Within r2SCAN+D3(BJ), Hf3S5Te (space group R3) is found to have a hole mass (harmonic mean over directions) of 0.378 m_e and a highest zone-centre vibration of the computed cell of 318.7 cm⁻¹.